AgSrBaB₂S₆ (Cm, No. 8) / r2SCAN meta-GGA / formation energy -1.2 eV/atom
AlZr₂Si₂ (Immm, No. 71) / r2SCAN meta-GGA / formation energy -0.8 eV/atom
FrSeO₂F (P2₁/m, No. 11) / BEEF-vdW (remark: doubtful: it includes the strain energy of another functional's geometry) / formation energy -1.6 eV/atom
PdPt₅S₁₂ (C2/m, No. 12) / DFT-LDA (remark: doubtful: it includes the strain energy of another functional's geometry) / formation energy -0.5 eV/atom
BiHfMg (I4/mmm, No. 139) / r2SCAN meta-GGA / formation energy -0.3 eV/atom
Rh6Zn5B (Immm) / AM05 (remark: doubtful: it includes the strain energy of another functional's geometry) / formation energy -0.4 eV/atom
Ni₂CaP₄ (Fddd, No. 70) / HSE06 hybrid DFT (remark: doubtful: it includes the strain energy of another functional's geometry) / formation energy -0.7 eV/atom
Ag4TaNb3O12 (Im-3m) / r²SCAN+rVV10 / formation energy -2.1 eV/atom